formula  system  theory  remark  mean Born effective charge of Mg [e]  mean Born effective charge of Hf [e]  mean Born effective charge of O [e]
HfO2:Mg (6.25 cat%) in the monoclinic P21/c phase with compensating V_O on 3.12% of sites  on a (111) polar-phase template at -2% epitaxial strain, in its own energetically favored orientation, one Hf30Mg2O62 quasirandom configuration  r²SCAN+rVV10  the monoclinic phase is strongly distorted  2.25  5.09  -2.54